Computed values

| Formula | Space group | System | Functional | Remark | Result |
|---|---|---|---|---|---|
| 4H-silicon carbide | - | Sc–C defect pair (Sc_Si–C_i), at the k site of Si, total magnetic moment 0 μ_B for q = +1 and 1 μ_B for q = 0 | HISS | a lower electronic state was found; such barriers missed their lab check, and real ones can be far lower | Marcus barrier height for electron trapping at the defect with charge +1 0.34 eV; hole capture barrier E_b (classical, CCD, initial charge state q = 0) 0.37 eV; Marcus barrier for valence-band hole capture by the 0 charge state 0.30 eV |
| diamond cubic silicon | - | C–Sb defect pair (C_Si–Sb_Si), net spin moment: 1 μB for charge 0, 0 μB for charge -1 | DFT (r2SCAN) | one charge would lose its carrier to a band; from an extrapolated curve; such barriers missed their lab check, and real ones can be far lower | Marcus barrier height for electron trapping at the defect with charge 0 0.08 eV; hole capture barrier E_b (classical, CCD, initial charge state q = -1) 0.98 eV; Marcus barrier for valence-band hole capture by the -1 charge state 0.89 eV |
| zincite (zinc oxide) | - | C at the O position (C_O), spin-polarized, total moment 1 μB at charge state +3 and 0 μB at charge state +2, not the lowest-energy structure but a metastable one at charge state +3 | DFT (r2SCAN) | one charge is never the lowest (negative U); such barriers missed their lab check, and real ones can be far lower | Marcus barrier height for electron trapping at the defect with charge +3 0.04 eV; hole capture barrier E_b (classical, CCD, initial charge state q = +2) 0.17 eV; Marcus barrier for valence-band hole capture by the +2 charge state 0.16 eV |
| zincblende gallium arsenide | - | Ir at the Ga position (Ir_Ga), net spin moment: 0 μB for charge +2, 1 μB for charge +1 | DD-r2SCAN | such barriers missed their lab check, and real ones can be far lower | Marcus barrier height for electron trapping at the defect with charge +2 2.05 eV; hole capture barrier E_b (classical, CCD, initial charge state q = +1) 0.00 eV; Marcus barrier for valence-band hole capture by the +1 charge state 0.00 eV |
| monoclinic hafnium oxide | - | Si–W defect pair (Si_Hf–W_Hf), spin-polarized, total moment 1 μB at charge state +1 and 2 μB at charge state 0, not the lowest-energy structure but a metastable one at charge state 0 | HISS | such barriers missed their lab check, and real ones can be far lower | Marcus barrier height for electron trapping at the defect with charge +1 0.27 eV |
| cubic yttrium oxide | - | N at the O position (N_O), net spin moment: 2 μB for charge +3, 1 μB for charge +2 | DD-r2SCAN | it has rearranged away from the named sites; one charge is never the lowest (negative U); such barriers missed their lab check, and real ones can be far lower | Marcus barrier height for electron trapping at the defect with charge +3 2.25 eV |
| zincblende Si0.5Ge0.5 | F-43m | Au at the Si position (Au_Si), ordered compound, not a random alloy, M_tot(q = +1) = 2 μB, M_tot(q = 0) = 1 μB | DFT (r2SCAN) | the spin is unsure; a lower electronic state was found; other motions may carry the capture; such barriers missed their lab check, and real ones can be far lower | Marcus barrier height for electron trapping at the defect with charge +1 1.91 eV |
| rutile TiO2 | P42/mnm | Os on Ti's site, net spin 1 μB at charge +3 and 2 μB at charge +2 | DD-r2SCAN | depends on the cell's size; such barriers missed their lab check, and real ones can be far lower | Marcus barrier height for electron trapping at the defect with charge +3 0.80 eV |
| zincblende boron arsenide | - | H interstitial (H_i), net spin moment: 0 μB for charge +1, 1 μB for charge 0 | HISS | such barriers missed their lab check, and real ones can be far lower | Marcus barrier height for electron trapping at the defect with charge +1 0.95 eV; hole capture barrier E_b (classical, CCD, initial charge state q = 0) 0.89 eV; Marcus barrier for valence-band hole capture by the 0 charge state 0.24 eV |
| c-boron nitride | - | antisite N on the B sublattice (N_B), net spin moment: 0 μB for charge 0, 1 μB for charge -1 | HISS | a lower electronic state was found; from an extrapolated curve; such barriers missed their lab check, and real ones can be far lower | Marcus barrier height for electron trapping at the defect with charge 0 0.18 eV; Marcus barrier for valence-band hole capture by the -1 charge state 0.76 eV |
| wurtzite aluminum nitride | - | Ag at the Al position (Ag_Al), net spin moment: 1 μB for charge -1, 0 μB for charge -2 | DD-r2SCAN | the carrier changes its orbital on the way; such barriers missed their lab check, and real ones can be far lower | Marcus barrier for valence-band hole capture by the -2 charge state 1.86 eV |
| zircon-type hafnium silicate | - | N at the O position (N_O), net spin moment: 1 μB for charge 0, 0 μB for charge -1 | hybrid DFT (HSE06) | such barriers missed their lab check, and real ones can be far lower | Marcus barrier height for electron trapping at the defect with charge 0 2.28 eV; Marcus barrier for valence-band hole capture by the -1 charge state 0.37 eV |
| wurtzite gallium nitride | P6_3mc | Li–Sc defect pair (Li_Ga–Sc_Ga), net spin moment: 2 μB for charge 0, 1 μB for charge -1 | HISS | the spin is unsure; such barriers missed their lab check, and real ones can be far lower | Marcus barrier height for electron trapping at the defect with charge 0 1.52 eV; Marcus barrier for valence-band hole capture by the -1 charge state 0.01 eV |
| zinc-blende GaP | F-43m | interstitial H, net spin 1 μB at charge 0 and 0 μB at charge -1, in a metastable form at charge 0 | DFT (r2SCAN) | one charge is never the lowest (negative U); other motions may carry the capture; the carrier changes its orbital on the way; such barriers missed their lab check, and real ones can be far lower | Marcus barrier height for electron trapping at the defect with charge 0 0.52 eV |
| alpha-alumina | - | Ni interstitial (Ni_i), net spin moment: 1 μB for charge +3, 2 μB for charge +2 | DD-r2SCAN | the carrier changes its orbital on the way; such barriers missed their lab check, and real ones can be far lower | Marcus barrier for valence-band hole capture by the +2 charge state 0.04 eV |
| c-indium oxide | - | C–H defect pair (C_O–H_i), net spin moment: 1 μB for charge 0, 0 μB for charge -1 | hybrid DFT (HSE06) | one charge is never the lowest (negative U); the carrier changes its orbital on the way; the host also self-traps holes; such barriers missed their lab check, and real ones can be far lower | Marcus barrier for valence-band hole capture by the -1 charge state 0.46 eV |